First-principles data

[PBE] Al1 As3 In2 in I-4m2: cell volume per atom = 27.4 Å³/atom
[PBEsol] CrB-type calcium monosilicide(001), 7.7 Å film: mean nearest-neighbor separation = 2.728 Å, distance between the top and bottom atomic planes of the slab = 6.204 Å, minimum atomic pair distance r_min = 2.364 Å
[PBE] BaSrHf2O6 in Cmmm: polycrystalline transverse sound velocity = 3.497 km s⁻¹, elastic Debye temperature θD = 473.2 K
[vdW-DF-cx] Al2 Ti1(111) in Fm-3m, 7.1 Å film (remark: doubtful: the cells may differ in a second way, such as a distortion that only some of them made, so their differences needn't come from the stated change): electronic DOS in a window of about ±0.2 eV centered on the Fermi energy = 0.971 states/eV per atom
[PBE] Bi1 Pd1(11-20) in P6₃/mmc, 8.5 Å film (remark: doubtful: it includes the strain energy of another functional's geometry): E_surf = 0.65 J/m^2
[PBEsol] Hf1 Si8 Ti2 Zr1 in Amm2: electronic DOS in a window of about ±0.4 eV centered on the Fermi energy = 0.274 states/eV per atom
[PBE] C1 Hf1 N1 Nb1 in R3m, neutral Hf vacancy defect (Vac_Hf), 28-atom cell: electronic DOS in a window of about ±0.4 eV centered on the Fermi energy = 0.266 states/eV per atom
[PBE+D3] BiSb3Se2Te4 in Cm (remark: doubtful: it includes the strain energy of another functional's geometry): E_f = -0.22 eV/atom